Calculated properties

Within PET-OMAD-S (machine-learned potential), cubic lithium thiophosphate (P-43m) is found to have a lowest optical phonon at the zone centre (negative if imaginary) of 115.2 cm⁻¹.
Within PBEsol+DMFT, cubic CrCo3 (Pm-3m) is found to have a largest lasting moment of a d shell in the paramagnet of 0.576 μB, a largest instantaneous moment of a d shell of 2.115 μB and a mass enhancement of the quasiparticles of 1.581.
Within DFT-r2SCAN, cubic Sc2RuAl (Fm-3m) is found to have a density of states within about 0.2 eV of the Fermi level of 0.523 states/eV per atom, a mean Fermi velocity of 4.804 10⁵ m/s, a Drude plasma energy (mean over directions) of 4.378 eV and a resistivity times mean free path, ρλ (mean over directions) of 12.76 10⁻¹⁶ Ω m².
monoclinic TiNbGe2Si2 (C2) was studied in DFT-PBEsol, where its resistivity at 300 K equals 13.5 μΩ cm.
tetragonal MgNi2In (P4/mmm) was studied in DFT-PBEsol, where its calculated band gap equals 0.00 eV.
cubic RhPdAs (F-43m) was studied in DFT-HSE06 (remark: doubtful: it includes the strain energy of another functional's geometry), where its formation energy equals -0.57 eV per atom.
tetragonal BaCuSn3 (I4mm) was studied in DFT-PBEsol, where its lowest optical phonon at the zone centre (negative if imaginary) equals 66.61 cm⁻¹.
monoclinic Sr2N2Cl (C2/c) (-2% biaxial strain in the (001) plane) was studied in HISS, where its volume equals 19.2 Å³ per atom.
orthorhombic CuPtSn8 (C222) was studied in DFT-r2SCAN, where its density equals 8.367 g/cm³, its mean distance to the nearest neighbour equals 2.781 Å, its lattice constant a equals 6.385 Å, its lattice constant b equals 11.72 Å, its lattice constant c equals 6.410 Å and its mean distance from Pt to its 8 nearest neighbours equals 2.809 Å.
rhombohedral Ti2AlC (R-3m) was studied in OFR2, where its density of states within about 0.2 eV of the Fermi level equals 0.357 states/eV per atom and its mean Fermi velocity equals 4.169 10⁵ m/s.
Within MACE-MPA-0 (machine-learned potential), tetragonal CaRuCoAs2 (I-4m2) (remark: doubtful: it relaxed to a cell whose proportions differ from the given one's by over 8%) is found to have a bulk modulus of 66 GPa.
tetragonal W3Li2 (I4/mmm) was studied in DFT-PBEsol, where its calculated band gap equals 0.00 eV.